Computed values

Formula & Symmetry & Case & Functional & Remark & Result \\
\hline
InGaB$_{2}$As$_{4}$(010) surface & P1, No. 1 & slab thickness = 9.2 Å & HISS & doubtful: it includes the strain energy of another functional's geometry & surface energy σ 0.61 J m-2 \\
Ta$_{2}$W$_{2}$Mo(10$\bar{1}$1) surface & R$\bar{3}$m, No. 166 & slab thickness = 11.3 Å & r2SCAN meta-GGA & - & surface energy σ 3.70 J m-2 \\
TaNb$_{3}$As$_{4}$Se$_{4}$ & C2, No. 5 & - & r2SCAN+SOC & - & heat of formation -0.69 eV atom⁻¹ \\
Pd$_{8}$Sn(110) surface & I4/mmm, No. 139 & slab thickness = 11.7 Å & HSE06 hybrid DFT & - & calculated energy gap 0.00 eV \\